Relaxed structures from a DFT study of the aqueous cleavage of the Zn-Te bond of Zn(OH)(H2O)2-TeH (a cluster model of ZnTe) by H3PO4; 3 further explicit waters

They can include metastable forms and fragments. Learned potentials proposed many of the starting structures.

The reactants' complex (15 H, 10 O, 1 P, 1 Te and 1 Zn atoms, singlet), relaxed in B3LYP-D4 in a continuum of water:
28
pbc="F F F"
O 1.43 0.808 2.793
Zn -0.389 -0.1 2.563
O -1.181 1.414 1.415
O 0.044 -1.505 1.144
Te -1.709 -0.938 4.596
O 2.324 1.735 -2.071
P 1.621 1.185 -0.738
O 0.184 1.633 -0.84
O 1.72 -0.408 -0.829
O 2.385 1.591 0.488
O 0.514 -1.486 -2.877
O -2.17 -1.849 -0.282
O -1.589 0.073 -2.14
H 1.842 1.106 1.921
H -0.702 1.523 0.54
H -2.119 1.284 1.202
H 0.707 -1.187 0.49
H -0.777 -1.705 0.605
H -1.891 0.606 5.198
H 2.091 0.256 3.239
H 3.278 1.549 -2.121
H 1.296 -0.824 -1.652
H 0.91 -1.243 -3.728
H -0.323 -0.964 -2.816
H -2.231 -2.696 -0.749
H -2.053 -1.169 -0.99
H -2.224 0.584 -2.663
H -0.987 0.728 -1.698

The products' complex (15 H, 10 O, 1 P, 1 Te and 1 Zn atoms, singlet), relaxed in B3LYP-D4 in a continuum of water:
28
pbc="F F F"
O 0.879 -1.94 1.768
Zn 0.326 -1.263 -0.042
O 1.6 0.201 -0.554
O 0.555 -2.68 -1.423
Te -0.427 1.619 -3.08
O -3.543 0.718 0.177
P -2.067 0.626 0.785
O -1.497 -0.607 0.108
O -1.294 1.929 0.281
O -2.076 0.666 2.277
O 0.325 0.084 3.345
O 1.359 1.907 1.475
O 1.281 -1.489 -3.633
H 1.811 -2.203 1.838
H 1.614 0.87 0.195
H 1.189 0.678 -1.321
H 0.802 -2.284 -2.32
H -0.224 -3.241 -1.568
H 0.633 2.873 -3.382
H 0.724 -1.23 2.465
H -4.08 1.441 0.545
H -1.061 1.925 -0.692
H 0.336 0.04 4.313
H -0.608 0.302 3.075
H 1.15 1.322 2.237
H 0.478 2.192 1.166
H 0.934 -1.866 -4.457
H 0.881 -0.589 -3.577

An intermediate (15 H, 10 O, 1 P, 1 Te and 1 Zn atoms, singlet), relaxed in B3LYP-D4 in a continuum of water:
28
pbc="F F F"
O -0.135 2.348 -0.312
Zn 1.017 1.128 0.895
O -0.053 1.415 2.623
O -1.778 0.839 -1.786
Te 3.549 1.577 0.841
O -0.807 -2.337 1.796
P -0.735 -1.555 0.528
O -2.01 -0.602 0.457
O -0.846 -2.559 -0.698
O 0.518 -0.706 0.311
O -0.192 -0.852 3.969
O -0.406 -1.188 -2.962
O 2.075 -0.869 -1.958
H -2.035 -0.03 -0.36
H -0.97 1.688 2.459
H -0.108 0.575 3.176
H -2.525 1.201 -2.287
H -1.335 0.17 -2.367
H 3.367 3.168 1.307
H -0.394 -1.472 3.22
H -0.502 -1.57 -3.848
H -0.72 -2.129 -1.593
H -0.739 1.847 -0.927
H 0.682 -1.117 4.295
H 0.405 2.926 -0.874
H 0.563 -1.027 -2.818
H 1.599 -0.864 -1.095
H 2.514 -0.004 -1.993

The products' complex (15 H, 10 O, 1 P, 1 Te and 1 Zn atoms, singlet), relaxed in B3LYP-D4 in a continuum of water:
28
pbc="F F F"
O 0.905 -0.989 1.856
Zn 0.702 -0.865 -0.274
O 1.013 1.232 -0.31
O 0.498 -0.861 -2.397
Te -1.37 2.096 -2.982
O -3.523 -0.625 1.245
P -2.12 0.071 0.915
O -1.35 -0.765 -0.081
O -2.52 1.462 0.253
O -1.457 0.302 2.245
O 0.678 -3.02 -0.356
O 2.848 -1.068 -0.408
O 0.301 2.4 2.03
H 1.66 -0.482 2.193
H 0.797 1.695 0.544
H 0.396 1.606 -0.974
H 1.349 -0.853 -2.866
H 0.04 -0.029 -2.678
H -0.29 3.354 -2.782
H 0.098 -0.534 2.207
H -4.068 -0.825 0.465
H -2.133 1.641 -0.651
H -0.022 -3.37 -0.931
H 0.515 -3.422 0.512
H 3.147 -1.859 -0.886
H 3.279 -0.32 -0.853
H 0.985 2.329 2.713
H -0.359 1.7 2.249
